First-principles data

With DFT-HSE06, we obtain for cubic Co₃Ni (Pm3̄m) (at 4.5 GPa) (remark: without LO-TO splitting) a top zone-centre optical mode of 304 cm⁻¹.

With PET-OMat-S (machine-learned potential), we obtain for tetragonal Ba₂HfS₂Se₂ (I4/mmm) (remark: without LO-TO splitting) a top zone-centre optical mode of 324 cm⁻¹.

Calculations on tetragonal Ca₂CuO₄ (I4/mmm) with DFT-HSE06 (remark: without LO-TO splitting) yield a top zone-centre optical mode of 654 cm⁻¹.

Calculations on orthorhombic Zr₂Ni₂Sn (Cmmm) (biaxial ε∥ = +0.75%, (010) plane) with DFT-HSE06 (remark: without LO-TO splitting) yield a top zone-centre optical mode of 247 cm⁻¹.

Calculations on orthorhombic distrontium stannate (Cmce) with DFT-r2SCAN (remark: without LO-TO splitting) yield a top zone-centre optical mode of 766 cm⁻¹.

With DFT-PBEsol, we obtain for tetragonal RhZn₂In (I4̄m2) (remark: without LO-TO splitting) a top zone-centre optical mode of 199 cm⁻¹.

With DFT-PBEsol, we obtain for hexagonal Sc₄C₂SbAs (P6̄m2) (remark: without LO-TO splitting) a top zone-centre optical mode of 550 cm⁻¹.

With DFT-r2SCAN, we obtain for tetragonal Hf₅Pt₃ (P4̄m2) (lattice parameters set to Ti₅Pt₃ values) (remark: without LO-TO splitting) a top zone-centre optical mode of 277 cm⁻¹.

Calculations on La2CrMoO8 (C2) with DFT-PBEsol (remark: without LO-TO splitting) yield a top zone-centre optical mode of 814 cm⁻¹.

Calculations on monoclinic In₃YSb₂Te₆ (Cm) with MACE-MPA-0 (machine-learned potential) (remark: without LO-TO splitting) yield a top zone-centre optical mode of 156 cm⁻¹.

With DFT-r2SCAN, we obtain for rhombohedral SrAg₆F₈ (R3̄) (remark: doubtful: it relaxed to a cell whose proportions differ from the given one's by over 8%; without LO-TO splitting) a top zone-centre optical mode of 366 cm⁻¹.

Calculations on monoclinic Mg₂HfTiN₄ (P2/m) with PET-OMAD-S (machine-learned potential) (remark: without LO-TO splitting) yield a top zone-centre optical mode of 706 cm⁻¹.